Computed values

According to CCSD(T)//ωB97X-D3(BJ), the gas-phase dissociation Ta(vinyl)F4 → Ta(vinyl)F3 + F (remark: not checked against measurements) has a bond dissociation energy at 0 K of 6.12 eV.
According to rev-vdW-DF2, the reaction Ta(CH3O)5(NH2)* → Ta(CH3O)5(NH)* + H* on N-terminated ε-TaN(10-11) has a N-H distance in the transition state (breaking bond) of 1.35 Å, a magnitude of the transition state's imaginary frequency (rigid slab) of 1409 cm-1, a net Bader charge on the adsorbate in the transition state of -1.01 e and a zero-point correction to the forward barrier of -0.17 eV.